First-principles data

DFT (r2SCAN) gives an O atom (bonded to 1 In, 2 Ga and 1 Zn; 3.37 Å from the defect) at an O vacancy (charge +2; the missing O was bonded to 1 Ga and 2 Zn; nearest metals Ga at 2.0 Å, Ga at 3.0 Å, Zn at 3.0 Å, Zn at 3.0 Å and Ga at 3.1 Å) in InGaZnO$_4$ (amorphous, quench rate = 270 K/ps) (remark: not checked against measurements; a learned potential made the glass; includes a lasting rearrangement of the glass; without the cell's charged background, about 0.2 eV higher per unit of positive charge; with the core hole its sign may differ) an O 1s XPS binding energy shift (initial-state approximation) referenced to the mean of all O sites in the defect-free film of 0.95 eV and a change in the atom's initial-state O 1s binding energy on introducing the defect of 0.25 eV. DFT (r2SCAN) gives an O atom (bonded to 2 In and 1 Zn; 3.42 Å from the defect) at interstitial H (charge +1; as a hydroxyl; nearest metals Zn at 2.6 Å, Zn at 2.6 Å, In at 2.6 Å, Zn at 2.8 Å and Zn at 2.8 Å) in amorphous 5:1:6 indium-gallium-zinc oxide (remark: not checked against measurements; a learned potential made the glass; includes a lasting rearrangement of the glass; without the cell's charged background, about 0.2 eV higher per unit of positive charge; with the core hole its sign may differ) an O 1s XPS binding energy shift (initial-state approximation) referenced to the mean of all O sites in the defect-free film of -0.49 eV and a change in the atom's initial-state O 1s binding energy on introducing the defect of -0.03 eV. DFT (r2SCAN) gives an O atom (bonded to 2 In and 1 Ga; 3.93 Å from the defect) at interstitial H (charge -1; as a hydroxyl; nearest metals In at 2.7 Å, In at 2.8 Å, In at 2.9 Å, Ga at 2.9 Å and Ga at 2.9 Å) in amorphous 2:1:1 indium-gallium-zinc oxide (remark: not checked against measurements; a learned potential made the glass; metals trap two of the electrons, and in HSE06 such forms are almost never as stable as charge +1; includes a lasting rearrangement of the glass; without the cell's charged background, about 0.2 eV higher per unit of positive charge; with the core hole its sign may differ) an O 1s XPS binding energy shift (initial-state approximation) referenced to the mean of all O sites in the defect-free film of -0.72 eV and a change in the atom's initial-state O 1s binding energy on introducing the defect of 0.06 eV. DFT (r2SCAN) gives an O atom (bonded to 1 In and 2 Ga; 2.85 Å from the defect) at an O vacancy (charge +2; the missing O was bonded to 4 Ga; nearest metals Ga at 2.1 Å, Ga at 2.1 Å, Ga at 2.1 Å, Ga at 2.2 Å and Ga at 3.3 Å) in amorphous oxide of In and Ga in the atomic ratio 1:2 (remark: not checked against measurements; a learned potential made the glass; without the cell's charged background, about 0.2 eV higher per unit of positive charge; with the core hole its sign may differ) an O 1s XPS binding energy shift (initial-state approximation) referenced to the mean of all O sites in the defect-free film of 0.23 eV and a change in the atom's initial-state O 1s binding energy on introducing the defect of -0.15 eV. DFT (r2SCAN) gives an O atom (bonded to 2 In and 2 Zn; 2.46 Å from the defect) at an O vacancy (charge +2; the missing O was bonded to 2 In and 2 Zn; nearest metals In at 2.0 Å, Zn at 2.4 Å, In at 2.7 Å, Zn at 2.8 Å and In at 3.4 Å) in amorphous 4:1:1 indium-gallium-zinc oxide (remark: not checked against measurements; a learned potential made the glass; includes a lasting rearrangement of the glass; without the cell's charged background, about 0.2 eV higher per unit of positive charge; with the core hole its sign may differ) an O 1s XPS binding energy shift (initial-state approximation) referenced to the mean of all O sites in the defect-free film of 0.08 eV and a change in the atom's initial-state O 1s binding energy on introducing the defect of 0.56 eV. DFT (r2SCAN) gives an O atom (bonded to 3 In and 1 Zn; 3.63 Å from the defect) at interstitial H (charge -1; as H on metal; nearest metals Zn at 1.8 Å, In at 1.9 Å, Zn at 2.0 Å, Zn at 3.0 Å and In at 3.1 Å) in amorphous oxide of In and Zn in the atomic ratio 1:1 (remark: not checked against measurements; a learned potential made the glass; it may ionize in a larger cell; usually not the lowest form at this charge; without the cell's charged background, about 0.2 eV higher per unit of positive charge; with the core hole its sign may differ) an O 1s XPS binding energy shift (initial-state approximation) referenced to the mean of all O sites in the defect-free film of -0.49 eV and a change in the atom's initial-state O 1s binding energy on introducing the defect of -0.04 eV. DFT (r2SCAN) gives an O atom (bonded to 3 Zn; to 1 In and 3 Zn without the defect; 2.94 Å from the defect) at an O vacancy holding one H (charge +1; as H on metal; the missing O was bonded to 1 In and 2 Zn; nearest metals Zn at 1.9 Å, In at 2.0 Å, Zn at 2.0 Å, In at 3.2 Å and Zn at 3.3 Å) in amorphous In-Zn oxide (In:Zn = 1:2) (remark: not checked against measurements; a learned potential made the glass; without the cell's charged background, about 0.2 eV higher per unit of positive charge; with the core hole its sign may differ) an O 1s XPS binding energy shift (initial-state approximation) referenced to the mean of all O sites in the defect-free film of -0.43 eV and a change in the atom's initial-state O 1s binding energy on introducing the defect of 0.12 eV. DFT (r2SCAN) gives an O atom (bonded to 1 In and 3 Ga; 2.77 Å from the defect) at an O vacancy holding two H (charge +2; as one H on metal and a hydroxyl; the missing O was bonded to 2 In, 1 Ga and 1 Zn; nearest metals Zn at 1.9 Å, In at 2.2 Å, Ga at 2.4 Å, In at 2.6 Å and Zn at 3.2 Å) in amorphous 2:1:2 indium-gallium-zinc oxide (remark: not checked against measurements; a learned potential made the glass; without the cell's charged background, about 0.2 eV higher per unit of positive charge; with the core hole its sign may differ) an O 1s XPS binding energy shift (initial-state approximation) referenced to the mean of all O sites in the defect-free film of 0.42 eV and a change in the atom's initial-state O 1s binding energy on introducing the defect of 0.03 eV. DFT (r2SCAN) gives an O atom (bonded to 2 In and 1 Zn; to 3 In and 1 Zn without the defect; 3.51 Å from the defect) at interstitial H (charge -1; as a hydroxyl; nearest metals In at 2.4 Å, In at 2.5 Å, In at 2.6 Å, In at 2.7 Å and In at 2.9 Å) in amorphous 10:1:1 indium-gallium-zinc oxide (remark: not checked against measurements; a learned potential made the glass; the structure isn't a minimum in HSE06; it may ionize in a larger cell; metals trap two of the electrons, and in HSE06 such forms are almost never as stable as charge +1; includes a lasting rearrangement of the glass; without the cell's charged background, about 0.2 eV higher per unit of positive charge; with the core hole its sign may differ) an O 1s XPS binding energy shift (initial-state approximation) referenced to the mean of all O sites in the defect-free film of 0.11 eV and a change in the atom's initial-state O 1s binding energy on introducing the defect of -0.15 eV. DFT (r2SCAN) predicts that an O atom (bonded to 4 In; 3.54 Å from the defect) at an O vacancy holding one H (charge -1; as H on metal; the missing O was bonded to 4 In; nearest metals In at 2.1 Å, In at 2.3 Å, In at 2.3 Å, In at 2.6 Å and Ga at 3.1 Å) in amorphous oxide of In and Ga in the atomic ratio 1:1 (remark: not checked against measurements; a learned potential made the glass; it may ionize in a larger cell; metals trap two of the electrons, and in HSE06 such forms are almost never as stable as charge +1; without the cell's charged background, about 0.2 eV higher per unit of positive charge; with the core hole its sign may differ) has an O 1s XPS binding energy shift (initial-state approximation) referenced to the mean of all O sites in the defect-free film of 0.25 eV and a change in the atom's initial-state O 1s binding energy on introducing the defect of 0.02 eV. DFT (r2SCAN) predicts that an O atom (bonded to 4 In; 3.53 Å from the defect) at interstitial H (charge +1; as a hydroxyl; nearest metals Zn at 2.3 Å, In at 2.6 Å, In at 2.7 Å, In at 2.8 Å and In at 2.8 Å) in amorphous oxide of In and Zn in the atomic ratio 2:1 (remark: not checked against measurements; a learned potential made the glass; without the cell's charged background, about 0.2 eV higher per unit of positive charge; with the core hole its sign may differ) has an O 1s XPS binding energy shift (initial-state approximation) referenced to the mean of all O sites in the defect-free film of 0.22 eV and a change in the atom's initial-state O 1s binding energy on introducing the defect of 0.10 eV. DFT (r2SCAN) gives an O atom (neighbours Ga at 1.85 Å (which has 4 O), Ga at 1.92 Å (4 O), Ga at 1.96 Å (5 O); 2.21 Å from the defect) at an O vacancy (charge +2; the missing O was bonded to 3 Ga; nearest metals Ga at 2.0 Å, Ga at 2.2 Å, Ga at 2.4 Å, Zn at 3.1 Å and Ga at 3.1 Å) in amorphous oxide of Ga and Zn in the atomic ratio 2:1 (remark: not checked against measurements; a learned potential made the glass; without the cell's charged background, about 0.2 eV higher per unit of positive charge; with the core hole its sign may differ) an O 1s XPS binding energy shift (initial-state approximation) referenced to the mean of all O sites in the defect-free film of 1.08 eV and a change in the atom's initial-state O 1s binding energy on introducing the defect of 1.20 eV. DFT (r2SCAN) predicts that an O atom (bonded to 1 In and 2 Ga; 3.47 Å from the defect) at interstitial H (charge -1; as a hydroxyl; nearest metals Ga at 2.4 Å, Ga at 2.4 Å, In at 2.5 Å, In at 2.6 Å and Ga at 3.0 Å) in amorphous oxide of In and Ga in the atomic ratio 1:5 (remark: not checked against measurements; a learned potential made the glass; metals trap two of the electrons, and in HSE06 such forms are almost never as stable as charge +1; without the cell's charged background, about 0.2 eV higher per unit of positive charge; with the core hole its sign may differ) has an O 1s XPS binding energy shift (initial-state approximation) referenced to the mean of all O sites in the defect-free film of -0.31 eV and a change in the atom's initial-state O 1s binding energy on introducing the defect of -0.16 eV. DFT (r2SCAN) predicts that an O atom (bonded to 2 In and 1 Ga; to 1 In and 1 Ga without the defect; 3.77 Å from the defect) at an O vacancy holding two H (charge +2; as one H on metal and a hydroxyl; the missing O was bonded to 3 In and 1 Zn; nearest metals In at 2.0 Å, Zn at 2.1 Å, In at 2.3 Å, In at 2.7 Å and Ga at 3.1 Å) in amorphous 4:2:3 indium-gallium-zinc oxide (remark: not checked against measurements; a learned potential made the glass; without the cell's charged background, about 0.2 eV higher per unit of positive charge; with the core hole its sign may differ) has an O 1s XPS binding energy shift (initial-state approximation) referenced to the mean of all O sites in the defect-free film of -0.52 eV and a change in the atom's initial-state O 1s binding energy on introducing the defect of 0.77 eV. DFT (r2SCAN) predicts that an O atom (neighbours Zn at 1.91 Å (which has 4 O), In at 2.03 Å (4 O), In at 2.12 Å (5 O)) in amorphous 3:1:2 indium-gallium-zinc oxide (defect-free, melt-quenched sample 3) (remark: not checked against measurements; a learned potential made the glass) has an O 1s XPS binding energy shift (initial-state approximation) referenced to the mean of all O sites in the defect-free film of 0.04 eV. DFT (r2SCAN) gives an O atom (bonded to 1 In and 3 Zn; 3.52 Å from the defect) at interstitial H (charge +1; as a hydroxyl; nearest metals Ga at 2.3 Å, Zn at 2.4 Å, Zn at 2.5 Å, Zn at 2.6 Å and In at 3.1 Å) in amorphous 1:1:2 indium-gallium-zinc oxide (remark: not checked against measurements; a learned potential made the glass; without the cell's charged background, about 0.2 eV higher per unit of positive charge; with the core hole its sign may differ) an O 1s XPS binding energy shift (initial-state approximation) referenced to the mean of all O sites in the defect-free film of -0.11 eV and a change in the atom's initial-state O 1s binding energy on introducing the defect of 0.17 eV. DFT (r2SCAN) gives an O atom (bonded to 2 Ga and 1 Zn; 2.85 Å from the defect) at interstitial H (charge -1; as a hydroxyl; nearest metals Zn at 2.4 Å, Zn at 2.6 Å, Zn at 2.6 Å, Ga at 2.7 Å and In at 2.7 Å) in amorphous 1:1:4 indium-gallium-zinc oxide (remark: not checked against measurements; a learned potential made the glass; the structure isn't a minimum in HSE06; it may ionize in a larger cell; metals trap two of the electrons, and in HSE06 such forms are almost never as stable as charge +1; without the cell's charged background, about 0.2 eV higher per unit of positive charge; with the core hole its sign may differ) an O 1s XPS binding energy shift (initial-state approximation) referenced to the mean of all O sites in the defect-free film of 0.20 eV and a change in the atom's initial-state O 1s binding energy on introducing the defect of 0.02 eV. DFT (r2SCAN) gives an O atom (bonded to 3 In and 1 Zn; 2.77 Å from the defect) at an O vacancy holding one H (charge -1; as H on metal; the missing O was bonded to 3 In; nearest metals In at 1.8 Å, In at 2.0 Å, In at 2.5 Å, Zn at 2.6 Å and In at 3.6 Å) in amorphous In-Ga-Zn oxide (In:Ga:Zn = 3:1:1) (remark: not checked against measurements; a learned potential made the glass; metals trap two of the electrons, and in HSE06 such forms are almost never as stable as charge +1; without the cell's charged background, about 0.2 eV higher per unit of positive charge; with the core hole its sign may differ) an O 1s XPS binding energy shift (initial-state approximation) referenced to the mean of all O sites in the defect-free film of 0.03 eV and a change in the atom's initial-state O 1s binding energy on introducing the defect of 0.10 eV. DFT (r2SCAN) gives an O atom (bonded to 1 Ga and 2 Zn; 2.53 Å from the defect) at an O vacancy holding two H (charge 0; as two H on metals; the missing O was bonded to 2 Ga and 1 Zn; nearest metals Ga at 1.8 Å, Zn at 1.9 Å, Ga at 2.2 Å, Zn at 3.2 Å and Ga at 3.2 Å) in amorphous oxide of Ga and Zn in the atomic ratio 1:1 (remark: not checked against measurements; a learned potential made the glass; with the core hole its sign may differ) an O 1s XPS binding energy shift (initial-state approximation) referenced to the mean of all O sites in the defect-free film of -0.45 eV and a change in the atom's initial-state O 1s binding energy on introducing the defect of -0.17 eV. DFT (r2SCAN) gives an O atom (neighbours In at 2.11 Å (which has 5 O), In at 2.15 Å (6 O), In at 2.31 Å (6 O)) in amorphous 5:1:3 indium-gallium-zinc oxide (defect-free, melt-quenched sample 1) (remark: not checked against measurements; a learned potential made the glass) an O 1s XPS binding energy shift (initial-state approximation) referenced to the mean of all O sites in the defect-free film of -0.41 eV. DFT (r2SCAN) gives an O atom (neighbours In at 2.15 Å (which has 5 O), In at 2.16 Å (6 O), In at 2.31 Å (6 O), In at 2.37 Å (5 O); 2.53 Å from the defect) at interstitial H (charge -1; as H on metal; nearest metals In at 1.9 Å, In at 2.0 Å, In at 2.9 Å, In at 3.0 Å and In at 3.2 Å) in amorphous form of In$_2$O$_3$ (remark: not checked against measurements; a learned potential made the glass; usually not the lowest form at this charge; without the cell's charged background, about 0.2 eV higher per unit of positive charge; with the core hole its sign may differ) an O 1s XPS binding energy shift (initial-state approximation) referenced to the mean of all O sites in the defect-free film of -0.44 eV and a change in the atom's initial-state O 1s binding energy on introducing the defect of -0.41 eV. DFT (r2SCAN) predicts that an O atom (bonded to 3 Ga; 2.98 Å from the defect) at an O vacancy (charge +2; the missing O was bonded to 3 Ga; nearest metals Ga at 1.8 Å, Ga at 2.1 Å, Ga at 2.3 Å, In at 2.8 Å and Ga at 3.3 Å) in amorphous In-Ga-Zn oxide (In:Ga:Zn = 1:4:1) (remark: not checked against measurements; a learned potential made the glass; includes a lasting rearrangement of the glass; without the cell's charged background, about 0.2 eV higher per unit of positive charge; with the core hole its sign may differ) has an O 1s XPS binding energy shift (initial-state approximation) referenced to the mean of all O sites in the defect-free film of 0.72 eV and a change in the atom's initial-state O 1s binding energy on introducing the defect of 0.56 eV. DFT (r2SCAN) predicts that an O atom (neighbours Ga at 1.98 Å (which has 4 O), In at 2.18 Å (5 O), In at 2.27 Å (4 O), In at 2.53 Å (6 O); 2.58 Å from the defect) at an O vacancy holding one H (charge +1; as H on metal; the missing O was bonded to 1 In and 2 Ga; nearest metals Ga at 2.1 Å, In at 2.3 Å, Ga at 2.7 Å, Ga at 3.3 Å and In at 3.5 Å) in amorphous oxide of In and Ga in the atomic ratio 3:1 (remark: not checked against measurements; a learned potential made the glass; without the cell's charged background, about 0.2 eV higher per unit of positive charge; with the core hole its sign may differ) has an O 1s XPS binding energy shift (initial-state approximation) referenced to the mean of all O sites in the defect-free film of 0.07 eV and a change in the atom's initial-state O 1s binding energy on introducing the defect of 0.32 eV. DFT (r2SCAN) gives an O atom (bonded to 2 In and 1 Ga; 3.20 Å from the defect) at interstitial H (charge -1; as a hydroxyl; nearest metals In at 2.6 Å, In at 2.6 Å, In at 2.7 Å, Ga at 2.8 Å and In at 2.8 Å) in amorphous 2:2:1 indium-gallium-zinc oxide (remark: not checked against measurements; a learned potential made the glass; it may ionize in a larger cell; metals trap two of the electrons, and in HSE06 such forms are almost never as stable as charge +1; without the cell's charged background, about 0.2 eV higher per unit of positive charge; with the core hole its sign may differ) an O 1s XPS binding energy shift (initial-state approximation) referenced to the mean of all O sites in the defect-free film of -0.55 eV and a change in the atom's initial-state O 1s binding energy on introducing the defect of -0.18 eV. DFT (r2SCAN) predicts that an O atom (bonded to 1 In and 3 Zn; 2.74 Å from the defect) at an O vacancy (charge 0; the missing O was bonded to 1 In and 3 Zn; nearest metals Zn at 1.6 Å, Zn at 1.8 Å, In at 1.9 Å, Zn at 3.1 Å and Zn at 3.2 Å) in amorphous oxide of In and Zn in the atomic ratio 1:3 (remark: not checked against measurements; a learned potential made the glass; it may ionize in a larger cell; with the core hole its sign may differ) has an O 1s XPS binding energy shift (initial-state approximation) referenced to the mean of all O sites in the defect-free film of 0.21 eV and a change in the atom's initial-state O 1s binding energy on introducing the defect of 0.01 eV. DFT (r2SCAN) gives an O atom (bonded to 3 In; 2.82 Å from the defect) at an O vacancy (charge +2; the missing O was bonded to 3 In; nearest metals In at 2.0 Å, In at 2.3 Å, In at 2.7 Å, In at 3.2 Å and In at 3.3 Å) in amorphous In-Zn oxide (In:Zn = 5:1) (remark: not checked against measurements; a learned potential made the glass; without the cell's charged background, about 0.2 eV higher per unit of positive charge; with the core hole its sign may differ) an O 1s XPS binding energy shift (initial-state approximation) referenced to the mean of all O sites in the defect-free film of 0.37 eV and a change in the atom's initial-state O 1s binding energy on introducing the defect of 0.65 eV.